Simulation summary

Q: What does PBE give for Pb_Al (site 2 of 3) in Mg5Al3 (space group Amm2, no. 38) (1 in 24)?
A: The substitution energy is 0.14 eV.